| Crystal | Symmetry | Case | Functional | Remark | Result |
|---|---|---|---|---|---|
| A15 Ta₃Au | Pm3̄n | point defect Nb_Au, substitution level 1/8 | HSE12s | - | DOS within ~0.4 eV of EF 0.864 states/eV per atom |
| VPdS2 | P-6m2 | (11-20) surface, 9.2 Å film | HSE06 | - | DOS within ~0.2 eV of EF 0.401 states/eV per atom |
| rhombohedral nickel carbide | - | - | PET-OMat-S (machine-learned potential) | - | average volume per atom 10 Å³ per atom |
| tetragonal Mg₄La₅Ag | P4/mmm | - | vdW-DF2 | - | DOS within ~0.4 eV of EF 1.091 states/eV per atom |
| tetragonal Rb₂NiCl₅(1 0 0) surface | I4mm | film thickness 7.0 Å | r²SCAN | - | maximum local spin moment 0.850 Bohr magnetons |
| Ca4Au5Si3 | Cm | neutral Ca vacancy (next to 6 Au, 4 Ca and 6 Si), 36-atom cell, from the pure elements | r²SCAN | - | energy of formation 2.9 eV |
| La4InTe3 | I4/mmm | (100) surface, 6.4 Å film | HSE12 | doubtful: it includes the strain energy of another functional's geometry | surface energy σ 0.5 J m-2 |
| beta-molybdenum monoboride(1 0 0) surface | Cmcm | film thickness 4.7 Å | PBEsol | - | surface energy σ 4.1 J m-2 |
| monoclinic Mg₃AlPb₁₁S₁₅ | Cm | - | HSE06 | - | theoretical width of the largest electronic gap close to EF 0.980 eV; theoretical E_gap (HOMO-LUMO) 0.000 eV |
| BaCaCdAsBi | Cmc21 | - | HSE06 | - | theoretical electronic band gap 0.8 eV |
| trigonal beryllium selenide | P3̄m1 | point defect S_Se, substitution level 1/18 | r2SCAN+rVV10 | doubtful: it includes the strain energy of another functional's geometry | energy of substitution -0.6 eV |
| monoclinic ordered W₀.₇₅Mo₀.₂₅S₀.₇₅Se₁.₂₅ | Pm | point defect Fe_Mo, substitution level 1/4 | rVV10 | - | energy of substitution 2.6 eV |
| Nb9Pd25Au2 | Cm | close pair | PBEsol | doubtful: the reference from which the result counts may be unsound | defect–defect interaction energy (negative if attractive) 0.085 eV |
| rhombohedral graphite (carbon) | R3̄m | point defect Se_C, substitution level 1/50 | r2SCAN+rVV10 | - | cell length a 2.471 Å; c-axis lattice parameter 10.52 Å |
| LaFe2PN | Cmcm | (100) surface, 7.5 Å film | AM05 | doubtful: it includes the strain energy of another functional's geometry | surface energy σ 2.0 J m-2 |
| orthorhombic NaAcPb₂SeS₃ | Imm2 | - | SevenNet-l3i5 (machine-learned potential) | - | E_form -1.2 eV per atom |